HSE predicts that Rb2KThF8 (I-4m2) has a calculated VBM–CBM gap of 0.37 eV.
r²SCAN predicts that orthorhombic CuTiMg14 (Amm2) has a calculated VBM–CBM gap of 0.00 eV.
HSE predicts that tetragonal RhFe2Sr3O9 (P4/mmm) has a calculated VBM–CBM gap of 0.00 eV.
HSE predicts that monoclinic CdTl2K2F6 (C2/m) has a calculated VBM–CBM gap of 4.69 eV.